ordered Mg0.125Zn0.875Se [F-43m], Ge_Mg defect, atomically ordered alloy, growth limit most favourable to defect formation, germanium and magnesium chemical potentials of 0 and -2.42 eV, respectively, measured from the elements | r²SCAN with HSE06 band edges (remark: not checked against measurements) | formation energy with Fermi level at valence band top (charge +2): -1.39 eV | formation energy with Fermi level at valence band top (charge +1): -0.23 eV | formation energy with Fermi level at valence band top (charge 0): 1.25 eV | formation energy with Fermi level in mid gap: 1.02 eV